First-principles data

When BaFe2Se4 (I4/m) is calculated with MACE-MPA-0 (machine-learned potential) (remark: not the ground state), the volume is 23.9 Å³/atom.
When AgCs (#221) is calculated with SCAN, the volume is 42.8 Å³/atom.
We ran MACE-MPA-0 (machine-learned potential) on SrCuGe2 (R-3m) and found that its volume is 21.5 Å³/atom.
We ran r2SCAN on CdLiRbS2 (#156) and found that its volume is 24.7 Å³/atom.